formula  symmetry  method  remark  ΔH_mix relative to HfO₂ (P42/nmc) and TiO₂ (P42/nmc) [meV per atom]
ordered Hf₀.₅Ti₀.₅O₂  I4₁/a  optB88-vdW  doubtful: the cell and its end members may not have kept one structure  -58.92
ordered Hf₀.₂₅Ti₀.₇₅O₂  I4̄2m  SevenNet-l3i5 (machine-learned potential)  doubtful: the cell and its end members may not have kept one structure  -10.10
ordered Hf₀.₇₅Ti₀.₂₅O₂  I4̄2m  PET-OMat-S+D3(BJ) (machine-learned potential)  -  -26.98